Calculated properties

Formula, Symmetry, Case, Method, Remark, Result
h-BN, P63/mmc, +3.38% [1-100]/[11-20] shear strain, GFN1-xTB (tight binding), -, frequency of the lowest Γ-point optical mode (negative values denote imaginary frequencies) 17.95 cm-1
Al4MgO8Sn, F-43m, -, PBE+D3, -, electron effective mass 2.87 m_0
AlBN2, P-6m2, P = 4 GPa, DFT (LDA), -, mean atomic volume 10.7 A^3/atom
GeSiO4, Cmmm, -, TPSS, -, ΔH_f -2.20 eV/atom
3R-NbS2, R3m, +0.75% [0001]/[11-20] shear strain, PBE+D3(BJ), -, average nearest-neighbor distance 2.464 Å; shortest bond length from Nb to its first coordination sphere 2.462 Å; longest Nb bond length in the first coordination shell 2.469 Å
O4WZn, P2/c, "uniaxially strained by +1.5% along [100], zero transverse strain", GLLB-SC, -, theoretical smallest valence-to-conduction band gap at the same k-point 4.841 eV
Cs2Pb2Cl3Br3, P-4m2, -, PBE+D3, doubtful: it includes the strain energy of another functional's geometry, ΔH_f -1.62 eV/atom
Sr2RhO4, I4/mmm, -, DFT (PBE), -, electronic density of states near the Fermi level (within about 0.2 eV) 0.484 states/eV per atom; spin polarisation near the Fermi level -38.53 %; highest spin magnetic moment among all atomic sites 0.578 μB